| formula | space group | method | computed smallest valence-to-conduction band gap at the same k-point [eV] |
|---|---|---|---|
| tetragonal NaGaSe2 | I4/mcm | HSE06@PBE | 2.578 |